DFT results

Compound  Case  Method  Remark  Distortion energy of the surface on adsorption [eV]  Deformation energy of the adsorbate [eV]  E_int between the deformed adsorbate and surface [eV]  Dispersion component of the adsorption energy from the nonlocal correlation functional [eV]  Zero-point vibrational energy difference upon adsorption [eV]  Highest-frequency harmonic mode of the adsorbate [cm⁻¹]
NH₂ on the bare (001) surface of anatase TiO₂  undissociated, 0.78 molecules/nm²  r2SCAN+rVV10  the real surface's reconstruction is left out; the surface is metastable, as it has a lower form; a bond of the surface opens  0.60  0.03  -2.28  -0.08  0.16  3594
HBr adsorbed on GaN(10-10) carrying a single NH₂ on every top-layer Ga and a single H on every top-layer N  undissociated, 1.01 molecules/nm²  r2SCAN+rVV10  at best metastable, as a reacted form is lower in r2SCAN+rVV10  0.01  0.00  -0.28  -0.13  0.04  2551